DFT results

At the SevenNet-l3i5 (machine-learned potential) level, ordered In0.5Ga1.5O3 (R3) shows an incompressibility of 181 GPa.

According to PET-OMAD-S (machine-learned potential), AlGa2PAs2 (Imm2) has an incompressibility of 70 GPa.

At the revPBE level, Li3TlTe3 (Pm-3m) shows an incompressibility of 23 GPa.

At the GGA-PBE level, NaScSTe (R3m) shows an incompressibility of 41 GPa.

According to PET-OMAD-S (machine-learned potential), SnSi2Ge3 (P3m1) has an incompressibility of 64 GPa.

At the GGA-PBE level, ordered Mg0.8Cd0.2Se (R3m) shows an incompressibility of 45 GPa.

At the PET-OMAD-S+D3(BJ) (machine-learned potential) level, HfSn2S5Se (Cm) shows an incompressibility of 42 GPa.

At the LDA level, LaSiGeNbO8 (I-4m2) shows an incompressibility of 200 GPa.

According to MACE-MPA-0 (machine-learned potential), CsFe2SiAs (I4mm) has an incompressibility of 41 GPa.

According to PET-OMAD-S (machine-learned potential), ZnAgZr4 (Cmmm) has an incompressibility of 97 GPa.

At the MACE-MPA-0+D3(BJ) (machine-learned potential) level, SnGe2S5O (P1) shows an incompressibility of 30 GPa.

At the Stillinger-Weber (force field) level, Zn2CdSSe2 (Cm) shows an incompressibility of 70 GPa.